compound & space group & method & ΔH$_{f}$ [eV per atom] \\
\hline
Cs2NaNbF6 & Fm-3m & r2SCAN & -3.07 \\